Calculations on CdPd₆Au in P4/mmm with PBE yield a calculated bandgap of 0.00 eV.

Calculations on Zr₃Mo₃C₄Si₂ in P-3m1 with PBE yield an E_form of -0.50 eV atom⁻¹.